First-principles data

[AsO4]³⁻ anion in water, four-coordinate tetrahedral, total spin 0 / B3LYP-D4/C-PCM with no outer waters / ZPE 27.2 kJ mol⁻¹ / harmonic symmetric stretching wavenumber ν_s(As–ligand) 753 1/cm / CN(As) 4
amorphous InZnO_x (In/Zn = 1/1), In atom (bonded to 5 O; 3.70 Å from the defect) at interstitial H (charge -1; as H on metal; nearest metals Zn at 1.7 Å, Zn at 1.8 Å, In at 2.8 Å, Zn at 2.9 Å and Zn at 3.1 Å) / HSE06 on r²SCAN geometries (remark: such values missed their lab check, which had only other elements; a learned potential made the glass; usually not the lowest form at this charge) / ¹¹⁵In NQCC (C_Q) -132 MHz